Computed values

Cr1 O6 Ta1 Zr1 (space group P4₂nm) by r2SCAN+U → elastic stiffness C11 284 GPa, elastic stiffness C12 196 GPa, elastic stiffness C13 156 GPa, elastic stiffness C33 462 GPa, elastic stiffness C44 106 GPa, elastic stiffness C66 215 GPa
antifluorite dipotassium telluride by r2SCAN+rVV10 → elastic stiffness C11 24.6 GPa, elastic stiffness C12 10.4 GPa, elastic stiffness C44 6.9 GPa
Cu4 Fe1 Se4 (space group I4̄2m) by DFT (r2SCAN) → elastic stiffness C11 93.5 GPa, elastic stiffness C12 54.8 GPa, elastic stiffness C13 59.8 GPa, elastic stiffness C33 99.8 GPa, elastic stiffness C44 31.7 GPa, elastic stiffness C66 36.5 GPa
Ba4Y2Cu7O15 (space group Cmmm) by DFT (r2SCAN) → elastic stiffness C11 265 GPa, elastic stiffness C12 74.5 GPa, elastic stiffness C13 118 GPa, elastic stiffness C22 158 GPa, elastic stiffness C23 59.3 GPa, elastic stiffness C33 227 GPa
Ba3 I2 Se4 (space group C2/c) by r2SCAN+rVV10 → elastic stiffness C46 1.9 GPa
LaNiAl2 (space group Cmcm) by DFT (r2SCAN) → elastic stiffness C44 41.0 GPa, elastic stiffness C55 79.9 GPa, elastic stiffness C66 34.3 GPa
C₉H₁₁ClN₄ (space group P1̄) by r2SCAN+rVV10 → elastic stiffness C11 18.3 GPa, elastic stiffness C12 7.5 GPa, elastic stiffness C13 3.1 GPa, elastic stiffness C22 15.4 GPa, elastic stiffness C23 8.5 GPa, elastic stiffness C33 27.1 GPa
Ge1 Hf1 S3 (space group Pnma) by r2SCAN+rVV10 → elastic stiffness C11 39.1 GPa, elastic stiffness C12 19.7 GPa, elastic stiffness C13 18.5 GPa, elastic stiffness C22 120 GPa, elastic stiffness C23 12.0 GPa, elastic stiffness C33 29.1 GPa
Ag1 Ga5 S4 Se4 (space group P4̄2m) by DFT (r2SCAN) → elastic stiffness C11 68.0 GPa, elastic stiffness C12 43.2 GPa, elastic stiffness C13 27.4 GPa, elastic stiffness C33 52.0 GPa, elastic stiffness C44 18.7 GPa, elastic stiffness C66 43.4 GPa
ordered Cs₀.₅Na₀.₅FeI₄ (space group P3̄) by r2SCAN+U+rVV10 → elastic stiffness C15 0.3 GPa
C₇H₁₄Br₂O₃ (space group Pmn2₁) by r2SCAN+rVV10 → elastic stiffness C11 20.0 GPa, elastic stiffness C12 3.8 GPa, elastic stiffness C13 7.7 GPa, elastic stiffness C22 23.6 GPa, elastic stiffness C23 5.9 GPa, elastic stiffness C33 13.2 GPa
CuGeSiP3 (space group Cm) by DFT (r2SCAN) → elastic stiffness C11 206 GPa, elastic stiffness C12 41.8 GPa, elastic stiffness C13 49.5 GPa, elastic stiffness C22 180 GPa, elastic stiffness C23 66.5 GPa, elastic stiffness C33 177 GPa
Ga4 Ni1 Tb1 (space group Cmcm) by DFT (r2SCAN) → elastic stiffness C44 44.2 GPa, elastic stiffness C55 71.3 GPa, elastic stiffness C66 51.9 GPa
Al1 Ba1 Mg11 (space group C2/m) by DFT (r2SCAN) → elastic stiffness C44 38.2 GPa, elastic stiffness C55 25.7 GPa, elastic stiffness C66 22.7 GPa, elastic stiffness C15 -0.1 GPa, elastic stiffness C25 -2.9 GPa, elastic stiffness C35 1.3 GPa
O12 S1 Si2 Ta2 (space group Cc) by DFT (r2SCAN) → elastic stiffness C46 -12.4 GPa
Ag3 As2 Fe1 O8 (space group C2/m) by r2SCAN+U → elastic stiffness C44 6.2 GPa, elastic stiffness C55 26.2 GPa, elastic stiffness C66 -6.6 GPa, elastic stiffness C15 11.7 GPa, elastic stiffness C25 4.3 GPa, elastic stiffness C35 1.6 GPa
ordered Ba₀.₅Sr₀.₅ (space group Cmmm) by DFT (r2SCAN) → elastic stiffness C11 14.0 GPa, elastic stiffness C12 9.2 GPa, elastic stiffness C13 8.5 GPa, elastic stiffness C22 19.1 GPa, elastic stiffness C23 2.4 GPa, elastic stiffness C33 19.9 GPa
HgZnS2 (space group Cm) by DFT (r2SCAN) → elastic stiffness C46 7.6 GPa
Au3 Cu1 Ti4 (space group P4mm) by DFT (r2SCAN) → elastic stiffness C11 280 GPa, elastic stiffness C12 54.9 GPa, elastic stiffness C13 125 GPa, elastic stiffness C33 217 GPa, elastic stiffness C44 89.3 GPa, elastic stiffness C66 34.4 GPa
As4 Hf1 Mo1 (space group Cm) by DFT (r2SCAN) → elastic stiffness C11 312 GPa, elastic stiffness C12 50.1 GPa, elastic stiffness C13 68.8 GPa, elastic stiffness C22 217 GPa, elastic stiffness C23 76.3 GPa, elastic stiffness C33 240 GPa
Na₂FeU₂(C₂O₄)₆·4H₂O (space group P1̄) by r2SCAN+U → elastic stiffness C44 15.7 GPa, elastic stiffness C55 12.6 GPa, elastic stiffness C66 13.2 GPa, elastic stiffness C14 1.6 GPa, elastic stiffness C15 -2.6 GPa, elastic stiffness C16 -3.4 GPa
Ba1 Rh4 Si4 (space group I4/m) by DFT (r2SCAN) → elastic stiffness C16 -11.9 GPa
S1 Zr3 (space group I4̄) by DFT (r2SCAN) → elastic stiffness C11 193 GPa, elastic stiffness C12 86.8 GPa, elastic stiffness C13 75.7 GPa, elastic stiffness C33 225 GPa, elastic stiffness C44 50.0 GPa, elastic stiffness C66 67.0 GPa
KAlH2 (space group Cmcm) by DFT (r2SCAN) → elastic stiffness C11 33.7 GPa, elastic stiffness C12 7.2 GPa, elastic stiffness C13 10.3 GPa, elastic stiffness C22 34.1 GPa, elastic stiffness C23 9.8 GPa, elastic stiffness C33 64.0 GPa